Computed values

non-crystalline Zr–La–O–N (31.8 at.% Zr, 5.6 at.% La, 43.8 at.% O and 18.8 at.% N) by r²SCAN+rVV10 (remark: a learned potential made the glass) => high-frequency dielectric constant ε_∞ 5.54, ε(0) 27.3
non-crystalline In–Zn–Sn–O (25.3 at.% In, 11.6 at.% Zn, 4.6 at.% Sn and 58.6 at.% O) by r²SCAN+rVV10 (remark: a learned potential made the glass) => harmonic c_V at 500 K 0.444 J/(g K), harmonic c_V at 600 K 0.456 J/(g K)